Simulation summary

fluorite-type lead fluoride, (111) surface
functional: r2SCAN+rVV10
surface energy σ: 0.37 J/m2

rhombohedral sodium cyanate (R3m, #160), (11-20) surface
functional: r2SCAN+rVV10
surface energy σ: 0.33 J/m2

MgThSe3 (Cmcm), (011) surface
functional: r2SCAN meta-GGA
surface energy σ: 0.58 J/m2

CoIr2SeS3 (R-3m), (0001) surface
functional: r2SCAN+rVV10
surface energy σ: 1.24 J/m2